Calculated properties

compound, case, theory, remark, mean Bader net atomic charge on lanthanum [e], mean Bader net atomic charge on hafnium [e], mean Bader net atomic charge on zirconium [e], mean Bader net atomic charge on molybdenum [e], mean Bader net atomic charge on oxygen [e]
monoclinic (P21/c) Hf0.5Zr0.5O2 with La on 12.5% of the cation sites and Mo on 6.25% of the cation sites, "stress-free, one quasi-random Hf13Zr13La4Mo2O64 cell", r²SCAN+rVV10, the monoclinic phase is strongly distorted, 2.16, 2.72, 2.68, 2.88, -1.32